Simulation summary

| compound | space group | theory | remark | mixing energy relative to NaAg₂BiBr₆ and NaAg₂BiCl₆ in the R3 structure [meV atom⁻¹] |
|---|---|---|---|---|
| NaAg₂BiBrCl₅ | P1, #1 | rVV10 | doubtful: it includes the strain energy of another functional's geometry | 1.678 |